When Sr2GeS4 in Fddd is calculated with PBEsol, the electron band mass is 0.61 m_0.
We ran PBEsol on InGaSSe in P2/m and found that its electron band mass is 0.27 m_0.